First-principles data

VO2 in Cmcm, (110) surface, 14.0 Å film | GGA-PBEsol | work function: 4.55 eV [experiment: VO2 (P21/c): work function 4.81 eV]
(001)-oriented RuIr surface in No. 51, thickness t = 14.1 Å | HSE | work function: 5.34 eV